Relaxed structures from a DFT study of atomic O adsorbed on Ru/Si-terminated CsCl-type RuSi(110) precovered with 6.2 CO per nm²

They can include metastable forms and reference structures, such as a clean host or a free molecule. Learned potentials proposed many of the starting structures, and made any amorphous part.

A slab (C6O7Ru32Si32), relaxed in rev-vdW-DF2 with the first 32 atoms held:
77
Lattice="10.1525 0 0 -3.3842 9.5719 0 0 0 22.5" pbc="T T F"
Ru 0.846 1.196 6
Si 3.384 1.196 6
Ru 5.922 1.196 6
Si 8.46 1.196 6
Si 0 3.59 6
Ru 2.538 3.59 6
Si 5.076 3.59 6
Ru 7.614 3.59 6
Ru -0.846 5.982 6
Si 1.692 5.982 6
Ru 4.23 5.982 6
Si 6.768 5.982 6
Si -1.692 8.375 6
Ru 0.846 8.375 6
Si 3.384 8.375 6
Ru 5.922 8.375 6
Si 0 0 8.072
Ru 2.538 0 8.072
Si 5.076 0 8.072
Ru 7.614 0 8.072
Ru -0.846 2.393 8.072
Si 1.692 2.393 8.072
Ru 4.23 2.393 8.072
Si 6.768 2.393 8.072
Si -1.692 4.786 8.072
Ru 0.846 4.786 8.072
Si 3.384 4.786 8.072
Ru 5.922 4.786 8.072
Ru -2.538 7.179 8.072
Si 0 7.179 8.072
Ru 2.538 7.179 8.072
Si 5.076 7.179 8.072
Si 3.378 1.166 10.146
Si 8.474 1.222 10.136
Si -0.019 3.568 10.136
Ru 7.523 3.654 10.115
Ru 0.932 8.315 10.121
Si -1.666 8.392 10.146
Ru 0.852 1.193 10.16
Ru 5.926 1.197 10.175
Ru 2.537 3.59 10.151
Si 5.055 3.589 10.154
Ru -0.846 5.978 10.175
Si 1.697 5.962 10.155
Ru 4.228 5.984 10.171
Si 6.762 6.003 10.154
Si 3.405 8.378 10.155
Ru 5.921 8.377 10.151
Ru 9.178 2.485 12.055
Ru -0.711 9.476 12.075
Si 6.741 2.418 12.214
Si 3.368 4.758 12.191
Si 8.427 4.803 12.213
Si 0.041 7.161 12.211
Si 5.097 7.204 12.19
Si 1.723 9.539 12.211
Ru 7.687 0.027 12.323
Si 0.057 0.085 12.323
Si 1.632 2.312 12.324
Ru 4.172 2.352 12.304
Ru 0.845 4.709 12.323
Ru 5.892 4.807 12.342
Ru -2.519 7.247 12.304
Ru 2.562 7.162 12.346
O 1.059 1.046 13.434
C 7.783 0.214 14.211
C 4.003 2.194 14.195
C 0.695 4.56 14.211
C 5.838 4.846 14.242
C 2.635 7.112 14.245
C -2.432 7.461 14.194
O 3.901 2.086 15.339
O -2.368 7.593 15.339
O 7.851 0.336 15.357
O 0.598 4.457 15.357
O 5.8 4.874 15.395
O 2.684 7.079 15.397

A slab (C6O7Ru32Si32), relaxed in rev-vdW-DF2 with the first 32 atoms held:
77
Lattice="10.1525 0 0 -3.3842 9.5719 0 0 0 22.5" pbc="T T F"
Ru 0.846 1.196 6
Si 3.384 1.196 6
Ru 5.922 1.196 6
Si 8.46 1.196 6
Si 0 3.59 6
Ru 2.538 3.59 6
Si 5.076 3.59 6
Ru 7.614 3.59 6
Ru -0.846 5.982 6
Si 1.692 5.982 6
Ru 4.23 5.982 6
Si 6.768 5.982 6
Si -1.692 8.375 6
Ru 0.846 8.375 6
Si 3.384 8.375 6
Ru 5.922 8.375 6
Si 0 0 8.072
Ru 2.538 0 8.072
Si 5.076 0 8.072
Ru 7.614 0 8.072
Ru -0.846 2.393 8.072
Si 1.692 2.393 8.072
Ru 4.23 2.393 8.072
Si 6.768 2.393 8.072
Si -1.692 4.786 8.072
Ru 0.846 4.786 8.072
Si 3.384 4.786 8.072
Ru 5.922 4.786 8.072
Ru -2.538 7.179 8.072
Si 0 7.179 8.072
Ru 2.538 7.179 8.072
Si 5.076 7.179 8.072
Si 3.377 1.166 10.145
Si 8.474 1.222 10.136
Si -0.019 3.568 10.136
Ru 7.523 3.654 10.116
Ru 0.931 8.316 10.121
Si -1.666 8.392 10.146
Ru 0.851 1.193 10.161
Ru 5.927 1.197 10.175
Ru 2.537 3.589 10.15
Si 5.055 3.589 10.154
Ru -0.845 5.978 10.175
Si 1.696 5.963 10.155
Ru 4.227 5.985 10.171
Si 6.762 6.003 10.154
Si 3.404 8.379 10.155
Ru 5.922 8.377 10.15
Ru 9.176 2.485 12.057
Ru -0.713 9.478 12.075
Si 6.74 2.42 12.214
Si 3.366 4.758 12.188
Si 8.426 4.804 12.214
Si 0.039 7.162 12.212
Si 5.097 7.205 12.188
Si 1.721 9.541 12.212
Ru 7.687 0.024 12.323
Si 0.055 0.086 12.325
Si 1.63 2.312 12.325
Ru 4.175 2.352 12.303
Ru 0.847 4.709 12.323
Ru 5.888 4.811 12.342
Ru -2.517 7.245 12.303
Ru 2.557 7.165 12.345
O 1.061 1.045 13.435
C 7.757 0.212 14.212
C 3.998 2.219 14.195
C 0.692 4.578 14.212
C 5.839 4.847 14.241
C 2.656 7.094 14.242
C -2.45 7.46 14.195
O 3.893 2.133 15.341
O -2.403 7.59 15.34
O 7.804 0.332 15.359
O 0.592 4.492 15.358
O 5.804 4.873 15.394
O 2.723 7.045 15.393

A slab (C6O7Ru32Si32), relaxed in rev-vdW-DF2 with the first 32 atoms held:
77
Lattice="10.1525 0 0 -3.3842 9.5719 0 0 0 22.5" pbc="T T F"
Ru 0.846 1.196 6
Si 3.384 1.196 6
Ru 5.922 1.196 6
Si 8.46 1.196 6
Si 0 3.59 6
Ru 2.538 3.59 6
Si 5.076 3.59 6
Ru 7.614 3.59 6
Ru -0.846 5.982 6
Si 1.692 5.982 6
Ru 4.23 5.982 6
Si 6.768 5.982 6
Si -1.692 8.375 6
Ru 0.846 8.375 6
Si 3.384 8.375 6
Ru 5.922 8.375 6
Si 0 0 8.072
Ru 2.538 0 8.072
Si 5.076 0 8.072
Ru 7.614 0 8.072
Ru -0.846 2.393 8.072
Si 1.692 2.393 8.072
Ru 4.23 2.393 8.072
Si 6.768 2.393 8.072
Si -1.692 4.786 8.072
Ru 0.846 4.786 8.072
Si 3.384 4.786 8.072
Ru 5.922 4.786 8.072
Ru -2.538 7.179 8.072
Si 0 7.179 8.072
Ru 2.538 7.179 8.072
Si 5.076 7.179 8.072
Si 5.109 3.566 10.133
Ru -0.907 6.013 10.109
Si 1.684 5.988 10.115
Si -1.7 8.381 10.137
Ru 0.794 8.426 10.112
Ru 0.831 1.217 10.168
Si 3.387 1.199 10.152
Ru 5.948 1.173 10.18
Si 8.464 1.192 10.152
Si 0.022 3.631 10.181
Ru 2.603 3.566 10.173
Ru 7.643 3.573 10.18
Ru 4.272 5.93 10.17
Si 6.768 5.979 10.152
Si 3.353 8.339 10.184
Ru 5.9 8.38 10.169
Ru 0.825 4.916 12.087
Ru 2.4 7.158 12.088
Si 10.14 0.013 12.194
Si 1.692 2.428 12.176
Si 6.812 2.354 12.193
Si -1.582 4.819 12.198
Si -0.062 7.221 12.248
Si 5.037 7.157 12.178
Si 1.7 9.466 12.202
Ru 2.517 0.01 12.299
Ru 4.277 2.337 12.322
Si 3.602 4.639 12.307
Ru 5.989 4.771 12.318
Ru 7.61 7.186 12.295
Ru -0.806 2.397 12.361
Ru 4.251 9.52 12.362
O 2.586 5.346 13.389
C 2.401 0.095 14.198
C 4.364 2.272 14.224
C 6.193 4.639 14.207
C 7.383 7.307 14.184
C -0.741 2.517 14.252
C 4.13 9.44 14.252
O 2.316 0.147 15.347
O 6.332 4.538 15.347
O 7.219 7.395 15.322
O 4.426 2.244 15.374
O -0.688 2.592 15.402
O 4.055 9.382 15.402

A slab (C6O7Ru32Si32), relaxed in rev-vdW-DF2 with the first 32 atoms held:
77
Lattice="10.1525 0 0 -3.3842 9.5719 0 0 0 22.5" pbc="T T F"
Ru 0.846 1.196 6
Si 3.384 1.196 6
Ru 5.922 1.196 6
Si 8.46 1.196 6
Si 0 3.59 6
Ru 2.538 3.59 6
Si 5.076 3.59 6
Ru 7.614 3.59 6
Ru -0.846 5.982 6
Si 1.692 5.982 6
Ru 4.23 5.982 6
Si 6.768 5.982 6
Si -1.692 8.375 6
Ru 0.846 8.375 6
Si 3.384 8.375 6
Ru 5.922 8.375 6
Si 0 0 8.072
Ru 2.538 0 8.072
Si 5.076 0 8.072
Ru 7.614 0 8.072
Ru -0.846 2.393 8.072
Si 1.692 2.393 8.072
Ru 4.23 2.393 8.072
Si 6.768 2.393 8.072
Si -1.692 4.786 8.072
Ru 0.846 4.786 8.072
Si 3.384 4.786 8.072
Ru 5.922 4.786 8.072
Ru -2.538 7.179 8.072
Si 0 7.179 8.072
Ru 2.538 7.179 8.072
Si 5.076 7.179 8.072
Ru 0.867 8.361 10.045
Si 3.372 1.172 10.148
Ru 2.531 3.592 10.15
Ru 7.566 3.624 10.138
Ru 4.28 5.947 10.126
Si 1.717 5.992 10.136
Si 3.383 8.349 10.135
Si -1.673 8.395 10.148
Ru 5.917 8.382 10.15
Ru 0.805 1.226 10.225
Ru 5.927 1.196 10.169
Si 8.463 1.215 10.183
Si -0.016 3.581 10.183
Si 5.051 3.588 10.152
Ru -0.844 5.979 10.169
Si 6.762 6.007 10.152
Ru 2.542 7.176 12.079
Ru -0.703 9.471 12.074
Si 6.693 2.418 12.191
Si 3.371 4.784 12.208
Si 8.412 4.849 12.191
Si 0.057 7.172 12.186
Si 5.074 7.192 12.208
Si 1.718 9.521 12.186
Ru 4.168 2.347 12.293
Ru 9.109 2.533 12.304
Ru 0.894 4.763 12.332
Ru 5.866 4.826 12.336
Ru -2.515 7.253 12.293
Ru 4.269 9.535 12.332
Si 0.047 0.107 12.385
Si 1.607 2.313 12.385
O 1.251 0.91 13.441
C 4.01 2.186 14.189
C 9.136 2.514 14.212
C 5.96 4.76 14.237
C 0.905 4.974 14.218
C -2.417 7.457 14.189
C 4.072 9.457 14.218
O 3.922 2.077 15.334
O -2.345 7.577 15.333
O 9.102 2.54 15.365
O 6.013 4.723 15.389
O 0.943 5.119 15.363
O 3.947 9.375 15.363

A slab (C6O7Ru32Si32), relaxed in rev-vdW-DF2 with the first 32 atoms held:
77
Lattice="10.1525 0 0 -3.3842 9.5719 0 0 0 22.5" pbc="T T F"
Ru 0.846 1.196 6
Si 3.384 1.196 6
Ru 5.922 1.196 6
Si 8.46 1.196 6
Si 0 3.59 6
Ru 2.538 3.59 6
Si 5.076 3.59 6
Ru 7.614 3.59 6
Ru -0.846 5.982 6
Si 1.692 5.982 6
Ru 4.23 5.982 6
Si 6.768 5.982 6
Si -1.692 8.375 6
Ru 0.846 8.375 6
Si 3.384 8.375 6
Ru 5.922 8.375 6
Si 0 0 8.072
Ru 2.538 0 8.072
Si 5.076 0 8.072
Ru 7.614 0 8.072
Ru -0.846 2.393 8.072
Si 1.692 2.393 8.072
Ru 4.23 2.393 8.072
Si 6.768 2.393 8.072
Si -1.692 4.786 8.072
Ru 0.846 4.786 8.072
Si 3.384 4.786 8.072
Ru 5.922 4.786 8.072
Ru -2.538 7.179 8.072
Si 0 7.179 8.072
Ru 2.538 7.179 8.072
Si 5.076 7.179 8.072
Ru 2.589 3.541 10.11
Si 5.084 3.583 10.137
Si 1.701 5.977 10.115
Ru 4.293 5.951 10.11
Si -1.725 8.398 10.133
Ru 0.82 1.219 10.18
Si 3.381 1.194 10.152
Ru 5.936 1.176 10.169
Si 8.456 1.2 10.151
Si 0.032 3.625 10.182
Ru 7.638 3.583 10.169
Ru -0.889 6.035 10.171
Si 6.769 5.985 10.152
Si 3.362 8.334 10.182
Ru 0.781 8.398 10.171
Ru 5.893 8.392 10.18
Ru 0.981 4.809 12.088
Ru 2.562 7.046 12.088
Si 10.104 0.034 12.19
Si 6.784 2.383 12.192
Si 1.687 2.505 12.2
Si -1.655 4.804 12.178
Si 4.969 7.147 12.2
Si 1.688 9.53 12.177
Ru 2.494 0.056 12.32
Ru 4.244 2.385 12.296
Si 3.446 4.742 12.251
Ru 5.931 4.772 12.296
Ru 7.546 7.196 12.32
Si -0.216 7.331 12.31
Ru 7.568 -0.001 12.362
Ru -0.86 2.44 12.361
O 0.797 6.616 13.389
C 2.343 0.175 14.215
C 4.415 2.241 14.189
C 6.116 4.665 14.19
C 7.386 7.301 14.215
C -0.749 2.526 14.252
C 4.138 9.438 14.252
O 4.54 2.141 15.331
O 6.248 4.584 15.333
O 2.232 0.249 15.36
O -0.681 2.59 15.402
O 7.282 7.383 15.36
O 4.1 9.353 15.402

A slab (C6O6Ru32Si32), relaxed in rev-vdW-DF2 with the first 32 atoms held:
76
Lattice="10.1525 0 0 -3.3842 9.5719 0 0 0 22.5" pbc="T T F"
Ru 0.846 1.196 6
Si 3.384 1.196 6
Ru 5.922 1.196 6
Si 8.46 1.196 6
Si 0 3.59 6
Ru 2.538 3.59 6
Si 5.076 3.59 6
Ru 7.614 3.59 6
Ru -0.846 5.982 6
Si 1.692 5.982 6
Ru 4.23 5.982 6
Si 6.768 5.982 6
Si -1.692 8.375 6
Ru 0.846 8.375 6
Si 3.384 8.375 6
Ru 5.922 8.375 6
Si 0 0 8.072
Ru 2.538 0 8.072
Si 5.076 0 8.072
Ru 7.614 0 8.072
Ru -0.846 2.393 8.072
Si 1.692 2.393 8.072
Ru 4.23 2.393 8.072
Si 6.768 2.393 8.072
Si -1.692 4.786 8.072
Ru 0.846 4.786 8.072
Si 3.384 4.786 8.072
Ru 5.922 4.786 8.072
Ru -2.538 7.179 8.072
Si 0 7.179 8.072
Ru 2.538 7.179 8.072
Si 5.076 7.179 8.072
Ru 0.844 1.198 10.076
Si 3.374 1.169 10.146
Si 8.472 1.223 10.146
Si -0.021 3.57 10.146
Ru 7.546 3.638 10.142
Ru 0.909 8.331 10.139
Si -1.67 8.394 10.146
Ru 5.925 1.195 10.175
Ru 2.537 3.583 10.172
Si 5.066 3.588 10.161
Ru -0.844 5.98 10.175
Si 1.693 5.974 10.16
Ru 4.227 5.985 10.178
Si 6.766 5.992 10.161
Si 3.393 8.378 10.16
Ru 5.928 8.378 10.172
Ru 2.539 -0.001 12.083
Ru 9.291 2.404 12.083
Si 0.033 0.048 12.211
Si 1.658 2.346 12.211
Si 6.782 2.412 12.227
Si 3.373 4.771 12.203
Si 8.447 4.767 12.227
Si 0.013 7.198 12.226
Si 5.087 7.194 12.204
Si 1.679 9.554 12.226
Ru 7.64 0.014 12.326
Ru 4.228 2.361 12.327
Ru 0.842 4.757 12.326
Ru 5.894 4.806 12.341
Ru -2.509 7.192 12.327
Ru 2.541 7.177 12.34
C 7.735 0.179 14.212
C 4.072 2.236 14.211
C 0.718 4.613 14.212
C 5.889 4.809 14.243
C 2.61 7.129 14.24
C -2.443 7.379 14.212
O 7.802 0.3 15.358
O 3.968 2.14 15.357
O 0.628 4.51 15.358
O 5.882 4.815 15.397
O 2.658 7.095 15.393
O -2.387 7.508 15.358
